transition-state theory on r2SCAN+rVV10 run on B-doped silica glass with B/Si = 4/15 (simulated as Si30B8O72), one H2O molecule, bottleneck geometry for a single cell: centre to nearest atom of the empty glass 2.09 Å, shortest guest–glass separation H···O 1.78 Å (remark: not checked against measurements; the glass is a bond-switching model; what the saddle joins is unconfirmed; the barrier is only a lower bound for its path; a lower path may be missing; uncertain by an order of magnitude or more; a real film may be far more permeable) finished: log₁₀ gas permeability in mol·m/(m²·s·Pa), that cell, dilute limit, 200 °C = -18.4, log₁₀ gas permeability in mol·m/(m²·s·Pa), that cell, dilute limit, 400 °C = -17.7, log₁₀ gas permeability in mol·m/(m²·s·Pa), that cell, dilute limit, 900 °C = -16.8
r2SCAN with HSE06 band edges run on S3 Se1 Zn4 in P-43m, #215, substitutional Rh on the Zn site, atomically ordered alloy (remark: such peaks were too low in GaN) finished: PL band maximum ħω_max for radiative capture of a VBM hole in charge state -1 = 1.77 eV
optB86b-vdW on r2SCAN geometries run on NbSi2 in P6222, V migration by the vacancy mechanism, on Nb's site, paired with a vacancy of Nb, rich limits set by the pure elements or spontaneous vacancies, ignoring other compounds (remark: the same calculation in r2SCAN missed its lab check; an upper bound; diffusion in real samples may be far faster) finished: activation energy for diffusion including vacancy formation in the niobium-rich limit = 8.35 eV, activation energy for diffusion including vacancy formation in the silicon-rich limit = 6.76 eV
rev-vdW-DF2//r2SCAN+rVV10 run on fluorinated (10-10)-oriented wurtzite ZnO, fluorine areal density 11.9×10¹⁴ cm⁻², ligand transfer F* + Zn(acac)2 → acac* + ZnF(acac), which hands acac to a top Zn atom (originally bonded to 4 F and 1 O), 1.34 nm² surface cell (remark: not checked against measurements; the surface is metastable, as it has a lower form) finished: ΔE_ads before reaction (negative if bound) = -1.21 eV, net reaction energy including product desorption, relative to the separated reactants = 0.18 eV, energy of the adsorbed product state with respect to the separated reactants = -1.28 eV, product desorption energy = 1.46 eV, ΔE (separated reactants → separated products, most stable surface structure found) = -0.08 eV
HSE06 ΔSCF run on HfO2 on Si(001), O atom (bonded to 3 Hf at 2.04 to 2.11 Å; 2.5 Å from the defect's centre; 3.8 Å into the amorphous HfO2 from the interface) at an O vacancy (charge +1; spin moment 1 μB; 3.2 Å into the amorphous HfO2 from the interface) in a stack (remark: atoms' shifts narrowly missed their lab check; one small model of the interface; the mean of any spin-split line) finished: O 1s XPS peak shift toward higher binding energy from the average position inside the amorphous HfO2 before the defect is introduced = 0.76 eV
RPBE//rev-vdW-DF2 run on reaction ZrCp2* → Zr(cyclo[CCHCHCHCH])(Cp)* + H* on Al-terminated D023-ZrAl3(110) finished: activation energy from the adsorbed reactant = 0.98 eV
RPBE//rev-vdW-DF2 run on Ir(CH2CHCH2)(CO)3* dissociation into Ir(CO)3* and CH2CHCH2* on H-precovered Ir(211) (5.5 H/nm²), surface cell area 1.82 nm² (remark: an adsorbed state may be short-lived; it may split as it lands; the barrier may be far too high, as the path may not begin at the reactant's lowest pose) finished: activation energy from the adsorbed reactant = 0.86 eV
TASK run on Se replacing a dangling-bond N atom whose back-bonds go to two Ga and one Al, near an interface of Si3N4 on polar Al0.25Ga0.75N, distance from interface 2 1.1 Å, within Al0.25Ga0.75N, (000-1) N-face in contact with Si3N4 (remark: one site in one model; a metastable level in HSE06; the carrier is trapped on other atoms nearby; the same calculation in HSE06 missed its lab check) finished: -1/-2 CTL relative to the Al0.25Ga0.75N VBM = 3.59 eV
r2SCAN on r2SCAN+rVV10 geometries run on silanol-terminated SiO2 (α-cristobalite, (101) face) with 4.9 single ≡Si–OH sites per nm², surface O atom (bonded to Si, and to Cu of the adsorbate; 0.2 Å below the adsorbate-free surface's top heavy atom) beside the adsorbed product of the step O-H* + Cu(acac)2 → O-Cu(acac)* + Hacac, 0.61 nm⁻² coverage (remark: the product may have lower forms) finished: ground-state Bader charge of O = -1.43 e, final-state Bader charge of O, including the core-hole charge = -0.82 e
r2SCAN-D4//ωB97X-D3(BJ) run on IrCl3···N2H4 precursor complex on the gas-phase oxidative-addition pathway to Ir(NH2)2Cl3, triplet spin state (remark: not checked against measurements; strong spin-orbit coupling is left out) finished: ΔH_298 with respect to the isolated reactants = -183.9 kJ mol⁻¹
LAK on r2SCAN geometries run on amorphous Ga-Zn mixed oxide with a molar Ga-to-Zn ratio of 1:5, Zn atom (bonded to 4 O at 1.86 to 2.22 Å), defect-free quenched configuration #5 (remark: such values missed their lab check; a learned potential made the glass) finished: ⁶⁷Zn quadrupole coupling C_Q (eQV_zz/h) = -40.8 MHz
HSE06-D3(BJ)//r2SCAN+rVV10 run on clean GaP(110), etch step *PH + HF(g) → F (on 1 Ga) + *PH-H (HF splitting its H-F bond; once the site has reacted with 1 HF), 1.25 nm² surface cell (remark: not checked against measurements) finished: ΔE_ads before reaction (negative if bound) = -0.95 eV, energy change from the separated reactants to the product = 0.16 eV